First-principles data

a-Ga-Zn-O (cation ratio Ga:Zn = 1:5), Zn atom (bonded to 3 O; to 5 O without the defect; 3.60 Å from the defect) at an O vacancy holding one H (charge +1; as H on metal; the missing O was bonded to 2 Ga and 1 Zn; nearest metals Ga at 1.7 Å, Zn at 2.0 Å, Ga at 2.9 Å, Zn at 3.1 Å and Ga at 3.4 Å) by r2SCAN (remark: not checked against measurements; a learned potential made the glass; without the cell's charged background, about 0.2 eV higher per unit of positive charge; with the core hole its sign may differ) → initial-state Zn 1s binding-energy shift (relative to its element's mean in the defect-free film) 0.99 eV, initial-state Zn 1s binding-energy shift (relative to the same atom without the defect) 0.71 eV